At the PBEsol on HSE06 geometries level, a complex of a Sn substitutional on Ga and a Zn substitutional on Ga in β-Ga<sub>2</sub>O<sub>3</sub> (C2/m) (charge +1, spin 1/2, on the Ga site with 4 O at a mean 1.84 Å and the Ga site with 6 O at a mean 2.00 Å, about Cs symmetry, nucleus: O with 3 Ga at 1.84 to 1.92 Å, 2.78 Å from the atom with the most spin, mean of 2 alike) shows an isotropic ¹⁷O hyperfine coupling a of 0.01 MHz, an axial ¹⁷O hyperfine coupling b (A∥ = a + 2b) of -4.39 MHz, a quadrupole coupling eQVzz/h of ¹⁷O of 6.52 MHz and a net spin on the atom (in its Voronoi cell) of 0.027 electrons.
At the DD-PBE0 on HSE06 geometries level, a complex of a Ge substitutional on Y and a N substitutional on O in cubic Y<sub>2</sub>O<sub>3</sub> (Ia-3) (charge +3, spin 1/2, on the Y site with 6 O at a mean 2.28 Å, about C1 symmetry, nucleus: O with 1 Ge at 1.94 Å and 3 Y at 2.34 to 2.40 Å, 2.87 Å from the atom with the most spin) shows an isotropic ¹⁷O hyperfine coupling a of -7.41 MHz, an axial ¹⁷O hyperfine coupling b (A∥ = a + 2b) of -3.34 MHz, a quadrupole coupling eQVzz/h of ¹⁷O of -4.67 MHz and a net spin on the atom (in its Voronoi cell) of 0.019 electrons.
According to DD-PBE0 on HSE06 geometries, a complex of a Ca substitutional on Hf and a N substitutional on O in baddeleyite-type HfO<sub>2</sub> (charge +1, spin 1, on the O site with 3 Hf at a mean 2.08 Å, about C1 symmetry, nucleus: O with 4 Hf at 2.13 to 2.28 Å, 2.54 Å from the atom with the most spin) has an isotropic ¹⁷O hyperfine coupling a of -2.40 MHz, an axial ¹⁷O hyperfine coupling b (A∥ = a + 2b) of -1.78 MHz, a quadrupole coupling eQVzz/h of ¹⁷O of -1.08 MHz and a net spin on the atom (in its Voronoi cell) of 0.019 electrons.
According to DD-PBE0 on HSE06 geometries, a complex of an Ag substitutional on Zn and a Na substitutional on Zn in wurtzite ZnO (charge 0, spin 1, about Cs symmetry, nucleus: O with 3 Zn at 1.96 to 1.97 Å and 1 Ag at 2.13 Å, 2.13 Å from the atom with the most spin) has an isotropic ¹⁷O hyperfine coupling a of -2.71 MHz, an axial ¹⁷O hyperfine coupling b (A∥ = a + 2b) of 4.05 MHz, a quadrupole coupling eQVzz/h of ¹⁷O of 1.61 MHz and a net spin on the atom (in its Voronoi cell) of 0.083 electrons.
At the DD-PBE0 on HSE06 geometries level, a Pb substitutional on Zr in m-ZrO<sub>2</sub> (charge +1, spin 1/2, about C1 symmetry, nucleus: O with 3 Zr at 2.06 to 2.14 Å, 4.94 Å from the atom with the most spin) shows an isotropic ¹⁷O hyperfine coupling a of -2.99 MHz, an axial ¹⁷O hyperfine coupling b (A∥ = a + 2b) of -3.95 MHz, a quadrupole coupling eQVzz/h of ¹⁷O of 0.65 MHz and a net spin on the atom (in its Voronoi cell) of 0.023 electrons.
According to r2SCAN on HSE06 geometries, a complex of a N substitutional on O and a Cu interstitial in alpha-Al<sub>2</sub>O<sub>3</sub> (R-3c) (charge -1, spin 1/2, about C1 symmetry, nucleus: O with 4 Al at 1.87 to 1.99 Å, 1.91 Å from the atom with the most spin) (remark: this charge is never the stable one; in a test radical the isotropic part was over 25% off the all-electron value) has an isotropic ¹⁷O hyperfine coupling a of -25.4 MHz and an axial ¹⁷O hyperfine coupling b (A∥ = a + 2b) of -1.92 MHz.
At the r2SCAN on HSE06 geometries level, a complex of an Al substitutional on La and a N substitutional on O in hexagonal La<sub>2</sub>O<sub>3</sub> (charge 0, spin 1/2, on the O site with 6 La at a mean 2.73 Å, about Cs symmetry, nucleus: O with 1 Al at 1.80 Å and 3 La at 2.55 to 2.66 Å, 3.2 Å from the atom with the most spin, mean of 2 alike) (remark: this charge is never the stable one; in a test radical the isotropic part was over 25% off the all-electron value) shows an isotropic ¹⁷O hyperfine coupling a of -5.55 MHz and an axial ¹⁷O hyperfine coupling b (A∥ = a + 2b) of -3.52 MHz.
According to PBEsol on HSE06 geometries, an Os substitutional on Ti in rutile TiO<sub>2</sub> (charge -1, spin 1/2, about C2h symmetry, nucleus: O with 2 Ti at 1.94 to 1.95 Å and 1 Os at 2.00 Å, 2.0 Å from the atom with the most spin, mean of 2 alike) has an isotropic ¹⁷O hyperfine coupling a of 2.13 MHz, an axial ¹⁷O hyperfine coupling b (A∥ = a + 2b) of -5.91 MHz, a quadrupole coupling eQVzz/h of ¹⁷O of -3.01 MHz and a net spin on the atom (in its Voronoi cell) of 0.051 electrons.
At the r2SCAN on HSE06 geometries level, Al on Zr's site next to Ti on Hf's site in HfZrO4 (Pc) (polar orthorhombic phase, Hf and Zr in alternate (001) planes, charge 0, spin 1/2, about C1 symmetry, nucleus: O with 1 Al at 1.97 Å, 1 Hf at 2.31 Å and 1 Zr at 2.46 Å, with the most spin) (remark: a lower, rearranged state exists; in a test radical the isotropic part was over 25% off the all-electron value) shows an isotropic ¹⁷O hyperfine coupling a of -96.6 MHz and an axial ¹⁷O hyperfine coupling b (A∥ = a + 2b) of -116 MHz.
According to DFT-HSE06, a complex of substitutional Be and substitutional O in cubic diamond (C) (charge -1, spin 1/2, about Cs symmetry, nucleus: O with 2 C at 1.45 Å and 1 Be at 1.62 Å, part of the defect, 2.07 Å from the atom with the most spin) has an isotropic ¹⁷O hyperfine coupling a of -173 MHz, an axial ¹⁷O hyperfine coupling b (A∥ = a + 2b) of -14.5 MHz, a net spin on the atom (in its Voronoi cell) of 0.096 electrons, a net s spin on the atom (in its PAW sphere) of 0.018 electrons and a net p spin on the atom (in its PAW sphere) of 0.064 electrons.
At the PBEsol on HSE06 geometries level, a W substitutional on Ga in indium gallium zinc oxide InGaZnO<sub>4</sub> (P2/m) (Ga and Zn ordered in rows, charge +1, spin 1, about Cs symmetry, nucleus: O with 1 W at 2.03 Å and 3 In at 2.21 to 2.26 Å, 2.03 Å from the atom with the most spin) shows an isotropic ¹⁷O hyperfine coupling a of -3.99 MHz, an axial ¹⁷O hyperfine coupling b (A∥ = a + 2b) of 2.35 MHz, a quadrupole coupling eQVzz/h of ¹⁷O of -0.74 MHz and a net spin on the atom (in its Voronoi cell) of 0.085 electrons.
At the PBEsol on HSE06 geometries level, a complex of a Ge substitutional on Si and a Hf substitutional on Si in alpha-quartz SiO<sub>2</sub> (P3<sub>2</sub>21) (charge -1, spin 1/2, about C1 symmetry, nucleus: O with 1 Si at 1.59 Å and 1 Ge at 1.83 Å, 1.83 Å from the atom with the most spin) (remark: a lower, rearranged state exists) shows an isotropic ¹⁷O hyperfine coupling a of -131 MHz, an axial ¹⁷O hyperfine coupling b (A∥ = a + 2b) of -19.9 MHz, a quadrupole coupling eQVzz/h of ¹⁷O of -4.43 MHz and a net spin on the atom (in its Voronoi cell) of 0.134 electrons.